InMoO4 (Cmmm) by r2SCAN+U and HSE06 => position of the strongest infrared absorption band 549 cm⁻¹, maximum IR mode intensity 2634 km/mol, summed IR intensity ΣI_IR 8629 km/mol, ωLO,max 856 cm⁻¹
Ba₂Ho(BO₃)₂Cl (P2₁/m), at 300 K by DFT-r2SCAN => lattice thermal conductivity κL in the a direction 1.6 W/(m K), LTC along the b-axis 1.6 W/(m K), κL,c 1.2 W/(m K)
La₄O₄S₃ (Amm2), at 300 K by DFT-r2SCAN => median speed of heat-carrying phonons along the lowest-κ direction 1.9 km s⁻¹, median τ of heat-carrying phonons along the direction of lowest κ 38 ps
greenockite (CdS) by r2SCAN and r2SCAN+rVV10 => refractive index for light polarized perpendicular to the c axis 2.317, n (E ∥ c) 2.333; vs expt.: refractive index = 2.5 (at 589.3 nm, in the basal plane), refractive index = 2.477 (single crystal, at 633 nm, along c, uniaxial crystal)